DFT results

compound, space group, system, method, remark, result
spinel MgCo₂O₄, -, "V_Co⁰, simulation box of 28 atoms", r2SCAN+rVV10, -, total spin magnetic moment of the cell 3 μ_B; maximum local spin moment 0.370 μ_B
WMoN₂, No. 156, "In_Mo (site 2 of 2), doped with 12.5% indium", GGA-PBE, -, average DOS within approximately ±0.4 eV of the Fermi level 0.372 states/eV per atom
HfN(101̄0) surface, No. 194, film 8.1 angstroms in thickness, r²SCAN, -, surface energy σ 2.20 J m-2
MoSeTe, No. 164, "Br_Te, at a (0001) biaxial strain of +1.2% (ordered structure's axes), site fraction 1/8", HSE, -, calculated ε(lowest unoccupied) − ε(highest occupied) 0.000 eV; maximum local spin moment 0.333 μ_B
In₄Sb₃P, No. 215, -, LDA, -, bulk elastic modulus 51 GPa
CuIn2S4, I41/amd, "Mn substituting for In, 1 in 8", GGA-PBEsol, -, total spin magnetic moment of the cell 2.62 μ_B; maximum local spin moment 2.705 μ_B
CdAl₂HfO₆, No. 164, "Cu_Cd, on 1 of 4 sublattice sites", GGA-PBE, -, energy of substitution 2.03 eV
GeSi₃, No. 10, -, MACE-MPA-0 (machine-learned potential), -, volume 21.2 A^3/atom
TaNb3N4Br4, P3m1, -, SevenNet-l3i5 (machine-learned potential), doubtful: it includes the strain energy of another functional's geometry, enthalpy of formation -0.52 eV per atom
K5Cl3Br2, C2/m, "(100) surface, 19.9 Å film", HSE06@PBE, -, calculated lowest direct band-gap energy E_dir 5.115 eV
C15 ScIr₂, No. 227, "Zr_Sc, on 1 of 8 sublattice sites", PET-OMAD-S (machine-learned potential), -, energy of substitution 0.07 eV
Sc₂TiSiO₇, No. 8, "V_O⁰ (site 4 of 5), 33-atom cell, μi = μi(pure element)", r²SCAN, doubtful: it includes the strain energy of another functional's geometry, energy of formation 6.42 eV